H at an interstitial site in low-density amorphous InGaZnO4, ρ = 5.24 g cm⁻³, 168-atom supercell, sample 8; r²SCAN (remark: a learned potential made the glass; the activation energy is too high, to judge by measurements); long-range migration barrier from the deepest site (charge +1): 1.25 eV
hydrogen interstitial (H_i) in amorphous In-Sn oxide with In:Sn = 9:1, 153-atom supercell, sample 6; HSE06 (relaxed in HSE06) (remark: a learned potential made the glass; the activation energy is too high, to judge by measurements on In-Ga-Zn oxides); long-range migration barrier from the deepest site (charge +1): 1.48 eV
interstitially incorporated H in amorphous In–Ga–Sn–Zn–O (atomic ratio In:Ga:Sn:Zn = 2:1:1:2), 145-atom supercell, sample 1; HSE (remark: a learned potential made the glass; the activation energy is too high, to judge by measurements on In-Ga-Zn oxides); long-range migration barrier from the deepest site (charge +1): 1.50 eV
hydrogen interstitial (H_i) in a-In-Sn-Zn-O with In:Sn:Zn = 1:1:1, 150-atom supercell, sample 1; r²SCAN (remark: a learned potential made the glass; the activation energy is too high, to judge by measurements on In-Ga-Zn oxides); long-range migration barrier from the deepest site (charge +1): 1.58 eV
hydrogen interstitial (H_i) in amorphous In-Si oxide with In:Si = 14:1, averaged over samples; HSE06 (relaxed in HSE06) (remark: a learned potential made the glass; the activation energy is too high, to judge by measurements on In-Ga-Zn oxides); long-range migration barrier from the deepest site (charge +1): 1.29 eV
hydrogen interstitial (H_i) in amorphous In-Sn oxide with In:Sn = 5:1, 155-atom supercell, sample 1; DD-PBE0 (remark: a learned potential made the glass; the activation energy is too high, to judge by measurements on In-Ga-Zn oxides); long-range migration barrier from the deepest site (charge +1): 1.39 eV
hydrogen interstitial (H_i) in a-In-Si-Zn-O with In:Si:Zn = 3:1:2, averaged over samples; r²SCAN (remark: a learned potential made the glass; the activation energy is too high, to judge by measurements on In-Ga-Zn oxides); long-range migration barrier from the deepest site (charge +1): 1.24 eV
hydrogen interstitial (H_i) in amorphous In-Si oxide with In:Si = 5:1, 155-atom supercell, sample 3; HSE (remark: a learned potential made the glass; the activation energy is too high, to judge by measurements on In-Ga-Zn oxides); long-range migration barrier from the deepest site (charge +1): 1.49 eV
an O vacancy in amorphous In2O3, 180-atom sample no. 2; HISS (remark: a learned potential made the glass; not checked against measurements; corrected for the glass's own relaxation); long-range migration barrier from the deepest site (charge +2): 1.52 eV